Computed values

HSE06 run on CsCl2 (C2/m) finished: computed band gap = 3.46 eV
HISS run on orthorhombic TaNi5 (Cmmm) finished: volume = 11.3 Å³/atom
r²SCAN run on tetragonal CsLiHgTe2 (I-4m2) finished: computed smallest direct gap = 1.123 eV
r²SCAN+rVV10 run on Zr4V3CrGe4 (C2/m) finished: density of states within about 0.4 eV of the Fermi level = 0.470 states/eV per atom